Computed values

Li2P2S6 [C2/m, No. 12] / r2SCAN+rVV10 / magnetic moment: 0.0 μB/atom
AgZn2AlTe4 [I-42m] / HSE06+D3 / magnetic moment: 0.0 μB/atom
strontium calcium magnesium arsenide SrCaMgAs2 [Cmc2_1, No. 36] / r2SCAN+rVV10 / magnetic moment: 0.0 μB/atom
YBi2O4Br [P4/mmm, No. 123] / r2SCAN+rVV10 / magnetic moment: 0.0 μB/atom
thallium silver selenide TlAgSe [Pnma, No. 62] / HSE06+D3 / magnetic moment: 0.0 μB/atom
Zr3SiC2 [P6_3/mmc, No. 194] / r2SCAN / magnetic moment: 0.0 μB/atom
SrAu3In3 [Pmmn] / r2SCAN / magnetic moment: 0.0 μB/atom
zirconium boride ZrB [R-3m, No. 166] / optB86b-vdW / magnetic moment: 0.0 μB/atom
Ag2HgGeTe4 [I-4, No. 82] / r2SCAN / magnetic moment: 0.0 μB/atom
CaB2C2 [I4/mcm, No. 140] / r2SCAN / magnetic moment: 0.0 μB/atom
Ti4AlCO2 [P6_3/mmc, No. 194] / r2SCAN / magnetic moment: 0.0 μB/atom
Pd-Cu compound Pd7Cu [Fm-3m, No. 225] / r2SCAN (remark: the magnetic order is undecided) / magnetic moment: 0.2 μB/atom
InGeTe [R-3m, No. 166] / PBEsol / magnetic moment: 0.0 μB/atom
HgAu2SnTeS3 [Cm, No. 8] / r2SCAN+rVV10 / magnetic moment: 0.0 μB/atom
barium strontium zinc phosphide BaSrZnP2 [Cmc2_1, No. 36] / r2SCAN+rVV10 / magnetic moment: 0.0 μB/atom
platinum oxide PtO [P4_2/mmc, No. 131] / r2SCAN / magnetic moment: 0.0 μB/atom
calcium cerium thorium nitride CaCe2ThN4 [I4/mmm, No. 139] / r2SCAN (remark: the magnetic order is undecided) / magnetic moment: 0.2 μB/atom
BaCo2(AsO4)2 [P-3, No. 147] / r2SCAN+U / magnetic moment: 0.0 μB/atom
Sm2Pd4Ga3 [C2/m] / r2SCAN (remark: 4f moments left out) / magnetic moment: 0.0 μB/atom
Cd(H2PO2)2 [C2/c, No. 15] / r2SCAN+rVV10 / magnetic moment: 0.0 μB/atom
lead yttrium copper sulfide PbYCuS3 [Pnma, No. 62] / r2SCAN+rVV10 / magnetic moment: 0.0 μB/atom
LaSeI [Pmmn, No. 59] / r2SCAN / magnetic moment: 0.0 μB/atom
MnOs [Pmma] / r2SCAN / magnetic moment: 0.0 μB/atom
Hg2PbSiP4 [I-4, No. 82] / r2SCAN / magnetic moment: 0.0 μB/atom
SrBi2Se4 [R-3m] / rev-vdW-DF2 / magnetic moment: 0.0 μB/atom
CuGa2AsSe2 [I-4m2] / r2SCAN+rVV10 / magnetic moment: 0.0 μB/atom
calcium zirconium oxide Ca4ZrO6 [R-3c, No. 167] / r2SCAN / magnetic moment: 0.0 μB/atom
Cd4ZnSe5 [R3m] / r2SCAN+rVV10 / magnetic moment: 0.0 μB/atom
lanthanum thorium sulfide La2ThS5 [Pnma, No. 62] / r2SCAN / magnetic moment: 0.0 μB/atom
Ti2N2F [I4/mmm, No. 139] / r2SCAN / magnetic moment: 0.0 μB/atom
indium tin sulfide In2SnS [I-42d, No. 122] / r2SCAN+rVV10 / magnetic moment: 0.0 μB/atom
MgSO4 [Cmcm] / r2SCAN / magnetic moment: 0.0 μB/atom